DFT results

According to r2SCAN-D4/SMD//B3LYP-D4 with no outer waters, the aqueous conversion of [VO2(H2O)4]⁺ (distorted octahedral, singlet) to [VO(OH)2(H2O)]⁺ (tetrahedral, singlet) (liquid water as the balancing species) (remark: not checked against measurements) has a standard ΔG at 25 °C of 15.1 kJ/mol.
At the r2SCAN+rVV10 level, Bi-doped tetragonal (P42/nmc) ZrO2 with Bi on 18.8% of cation sites and compensating vacancies on 4.69% of O sites (zero stress, one Zr26Bi6O61 special quasirandom structure (SQS)) shows a volume per cation site of 34.83 Å3.